{"formula": "silicon dangling bond backed by two Si and one O near the interface of SiO2 on Si0.75Ge0.25(001) biaxially strained to Si", "case": "0.7 Å into the Si0.75Ge0.25 from interface 2, total charge +1, reaction: Si-H → bare Si + H in a nearby bond", "xc": "HISS", "remark": "one path at one site in one model; the same calculation in HSE06 missed its lab check", "energy of the transition state relative to the neutral passivated site alone and a hole at the valence edge of Si0.75Ge0.25 [eV]": 2.60, "energy of the final state relative to the neutral passivated site alone and a hole at the valence edge of Si0.75Ge0.25 [eV]": 1.74}